First-principles data

Calculations on H trapped at a vacancy of N in TaN (P-62m) (H next to 5 Ta and 2 N) with PBEsol on rescaled r²SCAN geometries (remark: not checked against measurements) yield a binding energy of interstitial H to the vacancy (positive if they attract, without zero-point energy) of 0.76 eV and a binding energy of interstitial H to the vacancy (positive if they attract, with zero-point energy from r2SCAN) of 0.82 eV.
With RPBE, we obtain for Ti at the grain boundary of a Σ13 (431)[-111] symmetric tilt bicrystal of bcc Mo (0.99 solute atoms/nm²) (remark: the same calculation in r2SCAN missed its lab check; the solute's site lies off the boundary plane) a segregation energy from its most stable site in bulk Mo (negative if bound) (most stable site) of -0.05 eV.